Simulation summary

According to RPBE//rev-vdW-DF2, AlF adsorbed on Ir(111) (remark: the same calculation in rev-vdW-DF2 missed its lab check) has an adsorption energy ΔE_ads (exothermic negative) of -3.01 eV and a formation energy E_f with respect to solid aluminum and gaseous HF and H2 of -2.95 eV. According to r2SCAN+rVV10 in VASP, benzene adsorbed on bare Si(100), with buckled dimers (p(2×2)) (coverage 0.85 per nm², intact) (remark: this method missed its lab check) has an adsorbate binding energy Eb (more negative = stronger binding) of -1.79 eV. According to r2SCAN+rVV10, SiMe3(OEt) adsorbed on amorphous Al2O3 with 7.2 OH per nm² (coverage 0.90 × 10¹⁴ cm⁻², molecular state) (remark: not checked against measurements; one small patch, and a learned potential made the glass; the surface is metastable, as it has a lower form) has an adsorbate binding energy Eb (more negative = stronger binding) of -1.20 eV. At the RPBE-D3//r2SCAN+rVV10 level, NO2 adsorbate on the (101) surface of α-cristobalite SiO2 with a single silanol coverage of 4.9 per nm² (coverage 0.61 × 10¹⁴ cm⁻², molecular state) (remark: the same calculation in r2SCAN+rVV10 missed its lab check) shows an adsorbate binding energy Eb (more negative = stronger binding) of -0.18 eV. According to HSE06-D3//r2SCAN+rVV10, ZnEt2 adsorbed on hydroxylated monoclinic HfO2(001), with 7.6 bridging OH per nm² (coverage 0.95 × 10¹⁴ cm⁻², molecular state) (remark: not checked against measurements) has an adsorbate binding energy Eb (more negative = stronger binding) of -1.20 eV. At the HSE06-D3//r2SCAN+rVV10 level, 1,2,4-triazole adsorbed on amorphous Si3N4 with 4.3 NH2 and 4.3 NH per nm² (coverage 0.86 × 10¹⁴ cm⁻², molecular state) (remark: not checked against measurements; one small patch, and a learned potential made the glass; the surface is metastable, as it has a lower form) shows an adsorbate binding energy Eb (more negative = stronger binding) of -1.12 eV. At the vdW-DF2 level, atomic O adsorbed on Ru(0001), with a quarter layer of O in hcp hollows (2×2) (coverage of 0.99 nm⁻²) (remark: not checked against measurements; a bond of the surface opens) shows an adsorbate binding energy Eb (more negative = stronger binding) of -4.99 eV and an adsorption energy relative to ½ O2 of -2.29 eV. According to RPBE, NO on unpassivated TiN(100) (coverage 0.86 × 10¹⁴ cm⁻², molecular state) (remark: the same calculation in r2SCAN+rVV10 missed its lab check) has an adsorbate binding energy Eb (more negative = stronger binding) of -1.29 eV.